Simulation summary

1. bond-breaking step CH3CH2I* → CH3CHI* + hydrogen adatom on rhodium (111) with a preadsorbed PF3 density of 3.0 nm⁻², surface cell area 1.01 nm²: r2SCAN+rVV10//rev-vdW-DF2 (remark: the same calculation in rev-vdW-DF2 missed its lab check on clean surfaces' barriers; the barrier may be too high, as the path starts above the reactants' lowest state; only an estimate, as no saddle converged; the slab's lower magnetic state isn't used; a reactant or product has no intact minimum; the clean surface's value is doubtful; further bonds break past the saddle) coverage-induced shift of the transition-state energy from its clean-surface value, both relative to the gas phase 0.41 eV
2. reaction Mo(PhMe)2* + O* → Mo(cyclo[C(CH2)CHCHCHCHCH])(PhMe)* + OH* on Mo(110) precovered with 9.1 O per nm², surface cell area 1.75 nm²: r2SCAN+rVV10//rev-vdW-DF2 (remark: the same calculation in rev-vdW-DF2 missed its lab check on clean surfaces' barriers; the barrier may be too high, as the path starts above the reactants' lowest state; it binds differently on the clean surface; the clean surface's cell may differ in width) coverage-induced shift of the transition-state energy from its clean-surface value, both relative to the gas phase 1.48 eV